{"formula": "indium mononitride (InN)", "case": "(10-10) surface plane, 9.3 Å thick", "xc": "PET-OMat-S+D3(BJ) (machine-learned potential)", "surface energy [J/m²]": 1.5}
{"formula": "PdTeSe", "sg": "P3m1", "case": "(11-20) surface, 5.8 Å film", "xc": "PET-MAD-S 1.6 (machine-learned potential)", "surface energy [J/m²]": 0.6}
{"formula": "Sn2SSe", "sg": "Pmn21", "case": "(1 0 0) surface plane, 6.2 Å thick", "xc": "DFT (PBEsol)", "surface energy [J/m²]": 0.5}
{"formula": "anticotunnite sodium monosulfide", "case": "(0 0 1) surface plane, 12.5 Å thick", "xc": "DFT (PBE)", "remark": "doubtful: it includes the strain energy of another functional's geometry", "surface energy [J/m²]": 0.4}
{"formula": "metallic silver (Ag)", "case": "(1 1 0) surface plane, 4.4 Å thick", "xc": "EAM (force field)", "surface energy [J/m²]": 1.0, "expt.": "Ag (Fm-3m): mean surface energy 1.14 J/m²"}
{"formula": "Ta3V2C5", "sg": "Immm", "case": "(0 0 1) surface plane, 23.0 Å thick", "xc": "DFT (PBE)", "remark": "doubtful: it includes the strain energy of another functional's geometry", "surface energy [J/m²]": 3.5}
{"formula": "PbSi2Ge3", "sg": "P3m1", "case": "(11-20) surface plane, 8.3 Å thick", "xc": "DFT (PBEsol)", "remark": "doubtful: it includes the strain energy of another functional's geometry", "surface energy [J/m²]": 0.8}
{"formula": "WMo", "sg": "Imma", "case": "(0 0 1) surface plane, 17.8 Å thick", "xc": "PET-OMat-S (machine-learned potential)", "surface energy [J/m²]": 3.0}
{"formula": "YNbO4", "sg": "P2/c", "case": "(001) surface, 10.5 Å film", "xc": "WC", "remark": "doubtful: it includes the strain energy of another functional's geometry", "surface energy [J/m²]": 1.0}
{"formula": "brookite TiO2", "sg": "Pbca", "case": "(010) surface, 4.6 Å film", "xc": "DFT (PBEsol)", "surface energy [J/m²]": 0.8, "expt.": "TiO2 (brookite, Pbca): mean surface energy 1 J/m² (calorimetry)"}
{"formula": "Ta6C5Si", "sg": "C2/m", "case": "(100) surface, 4.9 Å film", "xc": "DFT (PBE)", "surface energy [J/m²]": 3.2}
{"formula": "Cu2NI", "sg": "I-4m2", "case": "(1 0 0) surface plane, 5.3 Å thick", "xc": "DFT (LDA)", "surface energy [J/m²]": 0.6}
{"formula": "L11 CuNi", "case": "(11-20) surface plane, 7.4 Å thick", "xc": "DFT (PBEsol)", "surface energy [J/m²]": 2.4}
{"formula": "NiTeSe", "sg": "P3m1", "case": "(11-20) surface plane, 9.3 Å thick", "xc": "PET-OMat-S (machine-learned potential)", "surface energy [J/m²]": 0.6}
{"formula": "2H-gallium monoarsenide", "case": "(11-20) surface plane, 8.0 Å thick", "xc": "PET-OMAD-S (machine-learned potential)", "surface energy [J/m²]": 0.6, "expt.": "GaAs (F-43m): surface energy 0.76 J/m² (single crystal, (110) face, double cantilever beam)"}
{"formula": "Sc2GaN3", "sg": "P-3m1", "case": "(10-10) surface, 5.4 Å film", "xc": "DFT (PBEsol)", "surface energy [J/m²]": 2.1}
{"formula": "PbMgSe2", "sg": "R-3m", "case": "(11-20) surface plane, 6.1 Å thick", "xc": "WC", "remark": "doubtful: it includes the strain energy of another functional's geometry", "surface energy [J/m²]": 0.7}
{"formula": "Ti2IrNiSi2", "sg": "Pmn21", "case": "(1 0 0) surface plane, 5.6 Å thick", "xc": "MACE-MPA-0 (machine-learned potential)", "surface energy [J/m²]": 2.4}
{"formula": "Ni3Al4", "sg": "C2/m", "case": "(0 0 1) surface plane, 4.5 Å thick", "xc": "RPBE", "remark": "doubtful: it includes the strain energy of another functional's geometry", "surface energy [J/m²]": 1.5}
{"formula": "BAlN2", "sg": "P3m1", "case": "(11-20) surface plane, 5.7 Å thick", "xc": "PBE+D3(BJ)", "remark": "doubtful: it includes the strain energy of another functional's geometry", "surface energy [J/m²]": 1.1}
{"formula": "tetragonal hafnium(IV) oxide", "case": "(1 0 0) surface plane, 3.6 Å thick", "xc": "PW91", "remark": "doubtful: it includes the strain energy of another functional's geometry", "surface energy [J/m²]": 1.0}
{"formula": "rutile VO2", "sg": "P42/mnm", "case": "(100) surface, 4.5 Å film", "xc": "RPBE", "remark": "doubtful: it includes the strain energy of another functional's geometry", "surface energy [J/m²]": 0.4}
{"formula": "ZrNb3C2N2", "sg": "P3m1", "case": "(11-20) surface plane, 7.7 Å thick", "xc": "DFT (r2SCAN)", "remark": "doubtful: it includes the strain energy of another functional's geometry", "surface energy [J/m²]": 3.0}
{"formula": "Heusler MnNi2Sn", "sg": "Fm-3m", "case": "(1 1 0) surface plane, 6.3 Å thick", "xc": "DFT (PBE)", "remark": "doubtful: it includes the strain energy of another functional's geometry", "surface energy [J/m²]": 1.1}
{"formula": "dimolybdenum nitride (Mo2N)", "sg": "R-3m", "case": "(10-11) surface plane, 4.9 Å thick", "xc": "MACE-MPA-0 (machine-learned potential)", "surface energy [J/m²]": 1.6}
{"formula": "disilver sulfide (Ag2S)", "sg": "Cmcm", "case": "(1 0 0) surface plane, 9.2 Å thick", "xc": "DFT (PBE)", "surface energy [J/m²]": 0.1}
{"formula": "WSiC2", "sg": "R3m", "case": "(11-20) surface plane, 9.3 Å thick", "xc": "DFT (PBEsol)", "surface energy [J/m²]": 2.2}
{"formula": "PtAgCu3", "sg": "R3m", "case": "(11-20) surface plane, 8.2 Å thick", "xc": "DFT (PBE)", "surface energy [J/m²]": 1.4}
{"formula": "Pb6S5Se", "sg": "P-3m1", "case": "(10-10) surface, 3.7 Å film", "xc": "DFT (PBE)", "surface energy [J/m²]": 0.4}
{"formula": "B1 lead monosulfide", "case": "(1 1 0) surface plane, 10.4 Å thick", "xc": "PET-OMat-S (machine-learned potential)", "surface energy [J/m²]": 0.5}
{"formula": "FeNiB2", "sg": "Amm2", "case": "(010) surface, 8.7 Å film", "xc": "MACE-MPA-0 (machine-learned potential)", "surface energy [J/m²]": 2.6}
{"formula": "NiSb2", "sg": "Pnnm", "case": "(100) surface, 13.1 Å film", "xc": "DFT (PBE)", "surface energy [J/m²]": 1.0}